Simulation summary

## AgCu3Al3 (I4mm)
PBEsol results
cell volume per atom: 13.6 Å³/atom

## MgCoPI (Pmm2)
LDA results
cell volume per atom: 23.6 Å³/atom

## PtCo3Ni (R3m), +0.75% uniaxial strain along [010]
PET-OMat-S (machine-learned potential) results
cell volume per atom: 12.1 Å³/atom

## W2Zr2Se3Te5 (P3m1)
rev-vdW-DF2 results
cell volume per atom: 25.8 Å³/atom

## Ba2Pt2Pd2Sb3 (I-4m2)
rev-vdW-DF2 results
cell volume per atom: 25.5 Å³/atom

## Ca2Co3NiSi4 (C222)
PET-OMat-S (machine-learned potential) results
cell volume per atom: 15.1 Å³/atom

## MnFe3Co2 (Pm)
MEAM (force field) results
cell volume per atom: 11.5 Å³/atom

## NiAs-type ScTe, -2.4% uniaxial strain along [11-20]
r2SCAN results
cell volume per atom: 25.5 Å³/atom